Computed values

rhombohedral lithium lanthanum selenide Li3LaSe3 (R-3, No. 148) was studied in r²SCAN, where its hole mass (in the ab plane) equals 2.2 m_e and its hole mass (along c) equals 0.96 m_e.
monoclinic magnesium uranium fluoride MgUF5 (C2/c, No. 15) was studied in r2SCAN+U, where its hole mass (at 3° from c) equals 19 m_e.